- rhombohedral sodium lanthanum telluride NaLaTe2 in R-3m, No. 166: PET-MAD-S 1.6 (machine-learned potential) incompressibility 28 GPa
- orthorhombic ordered Ba0.5Sr0.5Mg2InGa in Amm2, No. 38: DFT (PBEsol) incompressibility 40 GPa
- KLaSn2O6 in C2/m: HSE06 hybrid DFT incompressibility 93 GPa
- monoclinic ordered Ba0.5Sr0.5Pb2As2 in P2/m, No. 10: rVV10 incompressibility 35 GPa
- tetragonal magnesium silver lead sulfide MgAg2PbS4 in P-42m, No. 111: DFT (PBEsol) incompressibility 58 GPa
- hexagonal Sc2CAs in P6_3/mmc, No. 194: DFT (PBEsol) incompressibility 120 GPa
- Hf2ZnNi3Al2 in P-4m2: PET-OMat-S (machine-learned potential) incompressibility 146 GPa
- monoclinic ordered Sr0.5Ca0.5GeTe0.5S1.5 in Pm, No. 6: DFT (PBEsol) incompressibility 36 GPa